First-principles data

Pd8Mn2S (Immm, #71) was studied in r²SCAN, where its Bader volume averaged over Mn sites equals 11.0 Å^3, its Bader volume averaged over Pd sites equals 16.5 Å^3 and its Bader volume averaged over S sites equals 13.2 Å^3.

Ca3Sr2Ge4 (P2_1/c, #14) was studied in r²SCAN, where its Vzz at the Sr nucleus equals 5.56 ×10²¹ V/m², its ηQ(Sr) equals 0.33, its Sr NQCC (absolute value) equals 41.0 MHz and its max. NQR freq. (Sr) equals 6.77 MHz.

W2Y2O9 (Pbcn, #60) was studied in HSE06, where its calculated smallest valence-to-conduction band separation at the same k-point equals 3.88 eV, its calculated energy gap including spin-orbit interaction equals 3.71 eV and its calculated minimum vertical band gap in the presence of SOC equals 3.85 eV.

PdScCa (P4/nmm, #129) was studied in r²SCAN, where its shear modulus μ equals 13.8 GPa, its Young's modulus (Y) equals 37.9 GPa, its ν equals 0.37, its crystal density equals 4.22 g cm⁻³, its hydrostatic bulk modulus equals 48.9 GPa and its elastic anisotropy index Aᵁ equals 0.33.

Sc6In2CO (Fm-3m) was studied in r²SCAN, where its n(C 2p) per atom summed over filled states equals 3.5, its C 2p-band center vs. EF (occupied states) equals -3.14 eV, its n(O 2p) per atom summed over filled states equals 5.0 and its O 2p-band center vs. EF (occupied states) equals -6.77 eV.

Within r²SCAN, PtPd3Sr2Sb4 (P-4m2, #115) is found to have an absorption cross section per unit volume of a small sphere in water from 400 to 700 nm of 29 μm²/μm³ and an absorption cross section per unit volume of a small sphere in water from 700 to 1350 nm of 6.1 μm²/μm³.

NpCaNa2Br8 (P2/m, #10) was studied in r²SCAN+U, where its Ca NQCC (absolute value) equals 3.79 MHz and its max. NQR freq. (Ca) equals 0.802 MHz.

Within r²SCAN+rVV10, Tb3CeRb4S8 (R-3m, #166) is found to have an energy separation to the next valence band of the same spin of 2.01 eV and an E_VBM − E_VBM(opposite spin) of 1.98 eV.

Within r²SCAN, CrScAs2 (R-3m, #166) is found to have a Cr NQCC (absolute value) of 6.06 MHz, a max. NQR freq. (Cr) of 3.03 MHz, a Vzz at the As nucleus of 1.12 ×10²¹ V/m², a ηQ(As) of 0.00, an As NQCC (absolute value) of 8.42 MHz and a max. NQR freq. (As) of 4.21 MHz.

PdIr2Rh4 (R-3m, #166) was studied in r²SCAN, where its formation energy from the elements equals 0.01 eV/atom.

PdBaTeO6 (P312, #149) was studied in r²SCAN, where its non-SOC r2SCAN band gap equals 2.01 eV.

Cu2PdNi (P4/mmm, #123) was studied in r²SCAN, where its absorption cross section per unit volume of a small sphere in water from 400 to 700 nm equals 19 μm²/μm³ and its absorption cross section per unit volume of a small sphere in water from 700 to 1350 nm equals 3.7 μm²/μm³.

Within r²SCAN, Dy3Mn3Ga2Si (P-62m) is found to have a shear modulus μ of 54.3 GPa, a Young's modulus (Y) of 132 GPa, a ν of 0.22, a crystal density of 7.59 g cm⁻³, a hydrostatic bulk modulus of 77.9 GPa and an elastic anisotropy index Aᵁ of 0.53.

Mn4P7O24 (P-1, #2) was studied in r²SCAN+U, where its B/G ratio equals 1.79, its longitudinal speed of sound equals 6.37 km/s, its shear-wave speed cs equals 3.61 km/s, its average acoustic velocity equals 4.01 km/s, its Debye temperature equals 516 K and its minimum lattice thermal conductivity equals 1.4 W/(m·K).

Within r²SCAN + SOC, Ba6As2PN (P2_1/c, #14) is found to have a valence-band spin splitting of 0.00 meV, a spin-splitting coefficient αVB of 0.00 eV Å, a spin splitting ΔCB of 0.00 meV and a spin-splitting parameter α of the conduction band of 0.00 eV Å.

FeV(P2O7)2 (P1) was studied in r²SCAN+U, where its Néel point equals 1.1 K, its magnetic transition temperature (MFA) equals 4.5 K, its asymptotic Curie temperature equals -4.5 K, its magnon bandwidth equals 0.46 meV and its maximum spin wave speed c_max equals 0.33 km/s.

Within r²SCAN, Hf4MnCuP2 (Pm) is found to have a n(Hf 5d) per atom summed over filled states of 3.2, a Hf 5d-band center vs. EF (occupied states) of -2.31 eV, a n(Mn 3d) per atom summed over filled states of 5.7, a Mn 3d-band center vs. EF (occupied states) of -2.43 eV, a n(Cu 3d) per atom summed over filled states of 9.6 and a Cu 3d-band center vs. EF (occupied states) of -3.97 eV.

Within r²SCAN, InIr4B4 (P4_2/n, #86) is found to have an intensity reflection coefficient at 450 nm of 45 %, an intensity reflection coefficient at 550 nm of 46 %, an intensity reflection coefficient at 633 nm of 47 % and an intensity reflection coefficient at 650 nm of 48 %.

MnPbRbBr5 (C2/c, #15) was studied in r²SCAN+U+rVV10, where its Vzz at the Mn nucleus equals -1.63 ×10²¹ V/m², its ηQ(Mn) equals 0.77, its Mn NQCC (absolute value) equals 13.0 MHz and its max. NQR freq. (Mn) equals 3.57 MHz.

Within r²SCAN, In2Au3Ge (Cmc2_1, #36) is found to have a Fermi-level density of states of 0.37 per eV per atom.

Sn6Pd6Ca (Immm, #71) was studied in r²SCAN, where its CIELAB lightness equals 80, its a* equals -1, its CIE b* equals 1 and its metric chroma C*ab equals 1.

Within HSE06, Cr5S8 (C2/m) is found to have a calculated band-gap energy of 0.00 eV.

NbAmRa2O6 (Fm-3m, #225) was studied in r²SCAN shifted to the HSE06 gap, where its direct contribution to the absorption coefficient at 589 nm equals 0.00 per μm and its photovoltaic efficiency limit of a 0.5 μm film from direct optical transitions equals 6.0 %.

Pt6PdW (P4/mmm, #123) was studied in r²SCAN (remark: metallic, and in good metals electrons carry most of the heat), where its B/G ratio equals 2.90, its longitudinal speed of sound equals 4.43 km/s, its shear-wave speed cs equals 2.15 km/s, its average acoustic velocity equals 2.42 km/s, its Debye temperature equals 291 K and its minimum lattice thermal conductivity equals 0.79 W/(m·K).